Simulation summary

BiMnVO5 (P-1)
functional: a learned potential, on slabs that it relaxed and DFT didn't
mean surface energy of the equilibrium shape, from slabs that a learned potential relaxed and DFT didn't: 0.67 J/m²
share of the equilibrium shape on its main form of face, from slabs that a learned potential relaxed and DFT didn't: 20 %
flatness of the equilibrium shape, from slabs that a learned potential relaxed and DFT didn't: 1.15
elongation of the equilibrium shape, from slabs that a learned potential relaxed and DFT didn't: 1.07
sphericity of the equilibrium shape, from slabs that a learned potential relaxed and DFT didn't: 0.91

ZrTiPd (P4/nmm)
functional: a learned potential, on slabs that it relaxed and DFT didn't
mean surface energy of the equilibrium shape, from slabs that a learned potential relaxed and DFT didn't: 2.10 J/m²
share of the equilibrium shape on its main form of face, from slabs that a learned potential relaxed and DFT didn't: 39.4 %
flatness of the equilibrium shape, from slabs that a learned potential relaxed and DFT didn't: 1.07
elongation of the equilibrium shape, from slabs that a learned potential relaxed and DFT didn't: 1
sphericity of the equilibrium shape, from slabs that a learned potential relaxed and DFT didn't: 0.96

MgHg₂CdTe₄ (I4̄2m), face: (1 0 0)
functional: a learned potential, on slabs that it relaxed and DFT didn't
mean surface energy of the equilibrium shape, from slabs that a learned potential relaxed and DFT didn't: 0.32 J/m²
share of the equilibrium shape on its main form of face, from slabs that a learned potential relaxed and DFT didn't: 37 %
flatness of the equilibrium shape, from slabs that a learned potential relaxed and DFT didn't: 1.44
elongation of the equilibrium shape, from slabs that a learned potential relaxed and DFT didn't: 1
sphericity of the equilibrium shape, from slabs that a learned potential relaxed and DFT didn't: 0.88
share of the equilibrium shape on {100}, from slabs that a learned potential relaxed and DFT didn't: 0.00 %

Sr₅Au₂O₈ (I4/mmm)
functional: a learned potential, on slabs that it relaxed and DFT didn't
mean surface energy of the equilibrium shape, from slabs that a learned potential relaxed and DFT didn't: 1.03 J/m²
share of the equilibrium shape on its main form of face, from slabs that a learned potential relaxed and DFT didn't: 78 %
flatness of the equilibrium shape, from slabs that a learned potential relaxed and DFT didn't: 1.5
elongation of the equilibrium shape, from slabs that a learned potential relaxed and DFT didn't: 1
sphericity of the equilibrium shape, from slabs that a learned potential relaxed and DFT didn't: 0.88

ReNi2 (Immm)
functional: a learned potential, on slabs that it relaxed and DFT didn't
mean surface energy of the equilibrium shape, from slabs that a learned potential relaxed and DFT didn't: 3.05 J/m²
share of the equilibrium shape on its main form of face, from slabs that a learned potential relaxed and DFT didn't: 33 %
flatness of the equilibrium shape, from slabs that a learned potential relaxed and DFT didn't: 1
elongation of the equilibrium shape, from slabs that a learned potential relaxed and DFT didn't: 1.002
sphericity of the equilibrium shape, from slabs that a learned potential relaxed and DFT didn't: 0.95

AgCd₂AlS₄ (I4̄2m), face: (1 1 2)
functional: a learned potential, on slabs that it relaxed and DFT didn't
mean surface energy of the equilibrium shape, from slabs that a learned potential relaxed and DFT didn't: 0.64 J/m²
share of the equilibrium shape on its main form of face, from slabs that a learned potential relaxed and DFT didn't: 46 %
flatness of the equilibrium shape, from slabs that a learned potential relaxed and DFT didn't: 1
elongation of the equilibrium shape, from slabs that a learned potential relaxed and DFT didn't: 1.06
sphericity of the equilibrium shape, from slabs that a learned potential relaxed and DFT didn't: 0.94
share of the equilibrium shape on {112}, from slabs that a learned potential relaxed and DFT didn't: 1 %

Sc₅Sn₂Bi₂ (Cmce)
functional: a learned potential, on slabs that it relaxed and DFT didn't
mean surface energy of the equilibrium shape, from slabs that a learned potential relaxed and DFT didn't: 1.10 J/m²
share of the equilibrium shape on its main form of face, from slabs that a learned potential relaxed and DFT didn't: 26 %
flatness of the equilibrium shape, from slabs that a learned potential relaxed and DFT didn't: 1.215
elongation of the equilibrium shape, from slabs that a learned potential relaxed and DFT didn't: 1.04
sphericity of the equilibrium shape, from slabs that a learned potential relaxed and DFT didn't: 0.95

Y₄Al₂O₉ (P2₁/c)
functional: a learned potential, on slabs that it relaxed and DFT didn't
mean surface energy of the equilibrium shape, from slabs that a learned potential relaxed and DFT didn't: 1.32 J/m²
share of the equilibrium shape on its main form of face, from slabs that a learned potential relaxed and DFT didn't: 58 %
flatness of the equilibrium shape, from slabs that a learned potential relaxed and DFT didn't: 1.13
elongation of the equilibrium shape, from slabs that a learned potential relaxed and DFT didn't: 1.17
sphericity of the equilibrium shape, from slabs that a learned potential relaxed and DFT didn't: 0.866

HgCd₃ (P6₃/mmc)
functional: a learned potential, on slabs that it relaxed and DFT didn't
mean surface energy of the equilibrium shape, from slabs that a learned potential relaxed and DFT didn't: 0.65 J/m²
share of the equilibrium shape on its main form of face, from slabs that a learned potential relaxed and DFT didn't: 35 %
flatness of the equilibrium shape, from slabs that a learned potential relaxed and DFT didn't: 1.37
elongation of the equilibrium shape, from slabs that a learned potential relaxed and DFT didn't: 1
sphericity of the equilibrium shape, from slabs that a learned potential relaxed and DFT didn't: 0.92

Ba₂Y₃S₆ (C2/m)
functional: a learned potential, on slabs that it relaxed and DFT didn't
mean surface energy of the equilibrium shape, from slabs that a learned potential relaxed and DFT didn't: 0.64 J/m²
share of the equilibrium shape on its main form of face, from slabs that a learned potential relaxed and DFT didn't: 60 %
flatness of the equilibrium shape, from slabs that a learned potential relaxed and DFT didn't: 1.038
elongation of the equilibrium shape, from slabs that a learned potential relaxed and DFT didn't: 1
sphericity of the equilibrium shape, from slabs that a learned potential relaxed and DFT didn't: 0.84

MgNi4O5(O2)2 (P2/c)
functional: a learned potential, on slabs that it relaxed and DFT didn't
mean surface energy of the equilibrium shape, from slabs that a learned potential relaxed and DFT didn't: 0.51 J/m²
share of the equilibrium shape on its main form of face, from slabs that a learned potential relaxed and DFT didn't: 40 %
flatness of the equilibrium shape, from slabs that a learned potential relaxed and DFT didn't: 2.328
elongation of the equilibrium shape, from slabs that a learned potential relaxed and DFT didn't: 1.27
sphericity of the equilibrium shape, from slabs that a learned potential relaxed and DFT didn't: 0.80

BiGe₂Te₄ (C2/m)
functional: a learned potential, on slabs that it relaxed and DFT didn't
mean surface energy of the equilibrium shape, from slabs that a learned potential relaxed and DFT didn't: 0.33 J/m²
share of the equilibrium shape on its main form of face, from slabs that a learned potential relaxed and DFT didn't: 27 %
flatness of the equilibrium shape, from slabs that a learned potential relaxed and DFT didn't: 1.249
elongation of the equilibrium shape, from slabs that a learned potential relaxed and DFT didn't: 1.06
sphericity of the equilibrium shape, from slabs that a learned potential relaxed and DFT didn't: 0.94

EuCu2O4 (I41/a)
functional: a learned potential, on slabs that it relaxed and DFT didn't
mean surface energy of the equilibrium shape, from slabs that a learned potential relaxed and DFT didn't: 1.447 J/m²
share of the equilibrium shape on its main form of face, from slabs that a learned potential relaxed and DFT didn't: 53 %
flatness of the equilibrium shape, from slabs that a learned potential relaxed and DFT didn't: 1
elongation of the equilibrium shape, from slabs that a learned potential relaxed and DFT didn't: 1.17
sphericity of the equilibrium shape, from slabs that a learned potential relaxed and DFT didn't: 0.93

Sc₂ZrTe₄ (C2/m)
functional: a learned potential, on slabs that it relaxed and DFT didn't
mean surface energy of the equilibrium shape, from slabs that a learned potential relaxed and DFT didn't: 0.57 J/m²
share of the equilibrium shape on its main form of face, from slabs that a learned potential relaxed and DFT didn't: 48 %
flatness of the equilibrium shape, from slabs that a learned potential relaxed and DFT didn't: 1.773
elongation of the equilibrium shape, from slabs that a learned potential relaxed and DFT didn't: 1.07
sphericity of the equilibrium shape, from slabs that a learned potential relaxed and DFT didn't: 0.81

La₄N₃ (R3̄m)
functional: a learned potential, on slabs that it relaxed and DFT didn't
mean surface energy of the equilibrium shape, from slabs that a learned potential relaxed and DFT didn't: 0.90 J/m²
share of the equilibrium shape on its main form of face, from slabs that a learned potential relaxed and DFT didn't: 47 %
flatness of the equilibrium shape, from slabs that a learned potential relaxed and DFT didn't: 1.27
elongation of the equilibrium shape, from slabs that a learned potential relaxed and DFT didn't: 1
sphericity of the equilibrium shape, from slabs that a learned potential relaxed and DFT didn't: 0.89

InAl₂P₃ (Cc), face: (3 3 -1)
functional: a learned potential, on slabs that it relaxed and DFT didn't
mean surface energy of the equilibrium shape, from slabs that a learned potential relaxed and DFT didn't: 1.07 J/m²
share of the equilibrium shape on its main form of face, from slabs that a learned potential relaxed and DFT didn't: 32 %
flatness of the equilibrium shape, from slabs that a learned potential relaxed and DFT didn't: 1.03
elongation of the equilibrium shape, from slabs that a learned potential relaxed and DFT didn't: 1.01
sphericity of the equilibrium shape, from slabs that a learned potential relaxed and DFT didn't: 0.905
share of the equilibrium shape on {33−1}, from slabs that a learned potential relaxed and DFT didn't: 32 %

TiPt₈ (I4/mmm)
functional: a learned potential, on slabs that it relaxed and DFT didn't
mean surface energy of the equilibrium shape, from slabs that a learned potential relaxed and DFT didn't: 2.46 J/m²
share of the equilibrium shape on its main form of face, from slabs that a learned potential relaxed and DFT didn't: 55.1 %
flatness of the equilibrium shape, from slabs that a learned potential relaxed and DFT didn't: 1
elongation of the equilibrium shape, from slabs that a learned potential relaxed and DFT didn't: 1.08
sphericity of the equilibrium shape, from slabs that a learned potential relaxed and DFT didn't: 0.94

Cu(BF₄)F (C2/c)
functional: a learned potential, on slabs that it relaxed and DFT didn't
mean surface energy of the equilibrium shape, from slabs that a learned potential relaxed and DFT didn't: 0.291 J/m²
share of the equilibrium shape on its main form of face, from slabs that a learned potential relaxed and DFT didn't: 64 %
flatness of the equilibrium shape, from slabs that a learned potential relaxed and DFT didn't: 1.27
elongation of the equilibrium shape, from slabs that a learned potential relaxed and DFT didn't: 2.64
sphericity of the equilibrium shape, from slabs that a learned potential relaxed and DFT didn't: 0.78

Zr₃Se (P4₂/n), face: (0 0 1)
functional: a learned potential, on slabs that it relaxed and DFT didn't
mean surface energy of the equilibrium shape, from slabs that a learned potential relaxed and DFT didn't: 1.75 J/m²
share of the equilibrium shape on its main form of face, from slabs that a learned potential relaxed and DFT didn't: 17 %
flatness of the equilibrium shape, from slabs that a learned potential relaxed and DFT didn't: 1.01
elongation of the equilibrium shape, from slabs that a learned potential relaxed and DFT didn't: 1
sphericity of the equilibrium shape, from slabs that a learned potential relaxed and DFT didn't: 0.98
share of the equilibrium shape on {001}, from slabs that a learned potential relaxed and DFT didn't: 3.7 %

Sr₂TaO₄ (I4/mmm)
functional: a learned potential, on slabs that it relaxed and DFT didn't
mean surface energy of the equilibrium shape, from slabs that a learned potential relaxed and DFT didn't: 0.81 J/m²
share of the equilibrium shape on its main form of face, from slabs that a learned potential relaxed and DFT didn't: 54 %
flatness of the equilibrium shape, from slabs that a learned potential relaxed and DFT didn't: 1
elongation of the equilibrium shape, from slabs that a learned potential relaxed and DFT didn't: 1.06
sphericity of the equilibrium shape, from slabs that a learned potential relaxed and DFT didn't: 0.93

CuSi₂P₃ (Cc)
functional: a learned potential, on slabs that it relaxed and DFT didn't
mean surface energy of the equilibrium shape, from slabs that a learned potential relaxed and DFT didn't: 1.16 J/m²
share of the equilibrium shape on its main form of face, from slabs that a learned potential relaxed and DFT didn't: 19 %
flatness of the equilibrium shape, from slabs that a learned potential relaxed and DFT didn't: 1.01
elongation of the equilibrium shape, from slabs that a learned potential relaxed and DFT didn't: 1.08
sphericity of the equilibrium shape, from slabs that a learned potential relaxed and DFT didn't: 0.95

Ba₂WO₅ (Pnma)
functional: a learned potential, on slabs that it relaxed and DFT didn't
mean surface energy of the equilibrium shape, from slabs that a learned potential relaxed and DFT didn't: 0.73 J/m²
share of the equilibrium shape on its main form of face, from slabs that a learned potential relaxed and DFT didn't: 40 %
flatness of the equilibrium shape, from slabs that a learned potential relaxed and DFT didn't: 1.05
elongation of the equilibrium shape, from slabs that a learned potential relaxed and DFT didn't: 1.49
sphericity of the equilibrium shape, from slabs that a learned potential relaxed and DFT didn't: 0.897

two-layer pseudowollastonite (CaSiO₃)
functional: a learned potential, on slabs that it relaxed and DFT didn't
mean surface energy of the equilibrium shape, from slabs that a learned potential relaxed and DFT didn't: 1.05 J/m²
share of the equilibrium shape on its main form of face, from slabs that a learned potential relaxed and DFT didn't: 25 %
flatness of the equilibrium shape, from slabs that a learned potential relaxed and DFT didn't: 1.149
elongation of the equilibrium shape, from slabs that a learned potential relaxed and DFT didn't: 1.32
sphericity of the equilibrium shape, from slabs that a learned potential relaxed and DFT didn't: 0.91

FeNb3S6 (P6322)
functional: a learned potential, on slabs that it relaxed and DFT didn't
mean surface energy of the equilibrium shape, from slabs that a learned potential relaxed and DFT didn't: 1.25 J/m²
share of the equilibrium shape on its main form of face, from slabs that a learned potential relaxed and DFT didn't: 29 %
flatness of the equilibrium shape, from slabs that a learned potential relaxed and DFT didn't: 1.701
elongation of the equilibrium shape, from slabs that a learned potential relaxed and DFT didn't: 1
sphericity of the equilibrium shape, from slabs that a learned potential relaxed and DFT didn't: 0.92

AgTaWO₆ (R3)
functional: a learned potential, on slabs that it relaxed and DFT didn't
mean surface energy of the equilibrium shape, from slabs that a learned potential relaxed and DFT didn't: 1.00 J/m²
share of the equilibrium shape on its main form of face, from slabs that a learned potential relaxed and DFT didn't: 43 %
flatness of the equilibrium shape, from slabs that a learned potential relaxed and DFT didn't: 1.113
elongation of the equilibrium shape, from slabs that a learned potential relaxed and DFT didn't: 1
sphericity of the equilibrium shape, from slabs that a learned potential relaxed and DFT didn't: 0.94

Ti₆CSe₂ (C2/m)
functional: a learned potential, on slabs that it relaxed and DFT didn't
mean surface energy of the equilibrium shape, from slabs that a learned potential relaxed and DFT didn't: 1.81 J/m²
share of the equilibrium shape on its main form of face, from slabs that a learned potential relaxed and DFT didn't: 25 %
flatness of the equilibrium shape, from slabs that a learned potential relaxed and DFT didn't: 1.338
elongation of the equilibrium shape, from slabs that a learned potential relaxed and DFT didn't: 1.1
sphericity of the equilibrium shape, from slabs that a learned potential relaxed and DFT didn't: 0.93

Ca₂Ni₃O₈ (C2/m), face: (1 0 0)
functional: a learned potential, on slabs that it relaxed and DFT didn't
mean surface energy of the equilibrium shape, from slabs that a learned potential relaxed and DFT didn't: 1.29 J/m²
share of the equilibrium shape on its main form of face, from slabs that a learned potential relaxed and DFT didn't: 32 %
flatness of the equilibrium shape, from slabs that a learned potential relaxed and DFT didn't: 1.03
elongation of the equilibrium shape, from slabs that a learned potential relaxed and DFT didn't: 1.21
sphericity of the equilibrium shape, from slabs that a learned potential relaxed and DFT didn't: 0.93
share of the equilibrium shape on {100}, from slabs that a learned potential relaxed and DFT didn't: 7 %

K₂TeSe₂ (Cmc2₁)
functional: a learned potential, on slabs that it relaxed and DFT didn't
mean surface energy of the equilibrium shape, from slabs that a learned potential relaxed and DFT didn't: 0.29 J/m²
share of the equilibrium shape on its main form of face, from slabs that a learned potential relaxed and DFT didn't: 33 %
flatness of the equilibrium shape, from slabs that a learned potential relaxed and DFT didn't: 1.01
elongation of the equilibrium shape, from slabs that a learned potential relaxed and DFT didn't: 1.01
sphericity of the equilibrium shape, from slabs that a learned potential relaxed and DFT didn't: 0.94

Sr3Ge2N2 (P21/m)
functional: a learned potential, on slabs that it relaxed and DFT didn't
mean surface energy of the equilibrium shape, from slabs that a learned potential relaxed and DFT didn't: 0.90 J/m²
share of the equilibrium shape on its main form of face, from slabs that a learned potential relaxed and DFT didn't: 20 %
flatness of the equilibrium shape, from slabs that a learned potential relaxed and DFT didn't: 1.05
elongation of the equilibrium shape, from slabs that a learned potential relaxed and DFT didn't: 1.23
sphericity of the equilibrium shape, from slabs that a learned potential relaxed and DFT didn't: 0.95

Ba₂Ta₁₅O₃₂ (R3̄)
functional: a learned potential, on slabs that it relaxed and DFT didn't
mean surface energy of the equilibrium shape, from slabs that a learned potential relaxed and DFT didn't: 1.50 J/m²
share of the equilibrium shape on its main form of face, from slabs that a learned potential relaxed and DFT didn't: 27 %
flatness of the equilibrium shape, from slabs that a learned potential relaxed and DFT didn't: 1.49
elongation of the equilibrium shape, from slabs that a learned potential relaxed and DFT didn't: 1
sphericity of the equilibrium shape, from slabs that a learned potential relaxed and DFT didn't: 0.93

HfTaC (Pnma)
functional: a learned potential, on slabs that it relaxed and DFT didn't
mean surface energy of the equilibrium shape, from slabs that a learned potential relaxed and DFT didn't: 2.98 J/m²
share of the equilibrium shape on its main form of face, from slabs that a learned potential relaxed and DFT didn't: 30 %
flatness of the equilibrium shape, from slabs that a learned potential relaxed and DFT didn't: 1.061
elongation of the equilibrium shape, from slabs that a learned potential relaxed and DFT didn't: 1.02
sphericity of the equilibrium shape, from slabs that a learned potential relaxed and DFT didn't: 0.96

In2BiAs (P-4m2), face: (0 0 1)
functional: a learned potential, on slabs that it relaxed and DFT didn't
mean surface energy of the equilibrium shape, from slabs that a learned potential relaxed and DFT didn't: 0.52 J/m²
share of the equilibrium shape on its main form of face, from slabs that a learned potential relaxed and DFT didn't: 53 %
flatness of the equilibrium shape, from slabs that a learned potential relaxed and DFT didn't: 1.02
elongation of the equilibrium shape, from slabs that a learned potential relaxed and DFT didn't: 1
sphericity of the equilibrium shape, from slabs that a learned potential relaxed and DFT didn't: 0.94
share of the equilibrium shape on {001}, from slabs that a learned potential relaxed and DFT didn't: 0.00 %